Simulation summary

Within TASK, C_O near the a-HfO$_{2}$/a-In$_{2}$O$_{3}$ interface (distance from interface 1 into the amorphous In$_{2}$O$_{3}$: 6.4 Å) (remark: one site in one model; shallow levels aren't counted; includes a wider rearrangement of the stack; a lower state of another sort isn't counted) is found to have a lowest-formation-energy charge state across the whole amorphous In$_{2}$O$_{3}$ band gap of 6 e.